Calculated properties

AM05 run on In2Se (P63/mmc), neutral Se vacancy (VSe), indium-rich, 24 atoms/cell (remark: doubtful: it includes the strain energy of another functional's geometry) finished: formation enthalpy = 1.18 eV